Task: estimate the PBEsol result for Y solute substituting for Mo at the 71° mixed dislocation with Burgers vector 1/2⟨111⟩ in cubic Mo (Im-3m) (1/2⟨111⟩(110) slip system, dislocation line along ⟨111⟩, one defect every 8.1 Å along the dislocation).
Answer: distance from Y to its nearest atom (in the bulk) 2.79 Å and Löwdin charge of Y (in the bulk) -0.48 e

Task: estimate the r2SCAN result for Y on Al's site at the perfect basal screw dislocation in AlN (P63mc) (Burgers vector 1/3⟨11-20⟩, line along ⟨11-20⟩, core structure: shuffle set, in the middle of a six-membered ring, one defect per 12.4 Å of line).
Answer: distance from Y to its nearest atom (at the core, charge 0) 2.22 Å, Löwdin charge of Y (at the core, charge 0) 1.08 e, distance of its best site from the core's centre (charge 0) 1.2 Å and excess Voronoi volume of its best site in the clean core (charge 0) 3.4 %

Task: estimate the r2SCAN result for an interstitial Y solute atom in hydrogenated amorphous silicon carbonitride SiCN:H (21% H) (in the 0 charge state, mean over the most stable site of each cell) (remark: this method missed its lab check; the glass is a bond-switching model; the guest binds to a flaw of the glass in some cells).
Answer: distance from Y to its nearest atom 2.17 Å